Calculated properties

MgZnCdO<sub>3</sub> (Cm); MACE-MPA-0 (machine-learned potential); enthalpy of formation -1.82 eV per atom
Y4HfZrSi2O14 (Cm); DFT (PBEsol) (remark: doubtful: it includes the strain energy of another functional's geometry); enthalpy of formation -3.37 eV per atom
WV<sub>2</sub>MoO<sub>10</sub> (P-4); DFT (PBE) (remark: doubtful: it includes the strain energy of another functional's geometry); enthalpy of formation -2.16 eV per atom
Al<sub>4</sub>GaP<sub>4</sub>Sb (Cm); DFT (PBE); enthalpy of formation -0.46 eV per atom
GeSi2N4 (P21/m); revTPSS (remark: doubtful: it includes the strain energy of another functional's geometry); enthalpy of formation -0.76 eV per atom
In<sub>2</sub>GaSb<sub>3</sub> (Imm2); r²SCAN+rVV10 (remark: doubtful: it includes the strain energy of another functional's geometry); enthalpy of formation -0.19 eV per atom
ordered Na<sub>0.25</sub>Li<sub>0.75</sub>H (Pm-3m); DFT (PBEsol); enthalpy of formation -0.33 eV per atom
In<sub>3</sub>Sb<sub>3</sub>Se<sub>4</sub>S<sub>2</sub>Te<sub>3</sub>, free-standing 2D crystal; PBE+D3 (remark: doubtful: it includes the strain energy of another functional's geometry); enthalpy of formation -0.31 eV per atom
Al<sub>2</sub>InB<sub>3</sub>As<sub>6</sub> (Cm); PET-OMat-S (machine-learned potential); enthalpy of formation 0.08 eV per atom
PbMg<sub>2</sub>S<sub>3</sub>O<sub>12</sub> (P6<sub>3</sub>/m); r2SCAN meta-GGA; enthalpy of formation -1.99 eV per atom
Mo4Se3Te5 (Pm); PBE+D3(BJ); enthalpy of formation -0.35 eV per atom
RuPdNiSi6 (I4mm); PET-OMat-S (machine-learned potential); enthalpy of formation -0.31 eV per atom
Y<sub>2</sub>OTe<sub>2</sub> (P-6m2); SevenNet-0 (machine-learned potential); enthalpy of formation -1.95 eV per atom
LiS (P63/mmc); PBE+D3(BJ); enthalpy of formation -1.09 eV per atom
Nb2CS2 (R-3m); PET-OMat-S (machine-learned potential) (remark: doubtful: it includes the strain energy of another functional's geometry); enthalpy of formation -0.86 eV per atom
BaSrAlNbO6 (I4/mmm); DFT (PBEsol); enthalpy of formation -3.02 eV per atom